When interstitial H in amorphous InGaZnO4 (cooled at 270 K/ps) (168-atom sample no. 7) is calculated with HISS + transition-state theory with r²SCAN prefactors (remark: a learned potential made the glass; the activation energy is too high, to judge by measurements), the activation energy of the defect's diffusivity (charge +1, 100 to 400 °C) is 1.39 eV and the log10 of the diffusivity's Arrhenius prefactor in cm²/s (charge +1, 100 to 400 °C) is -0.7.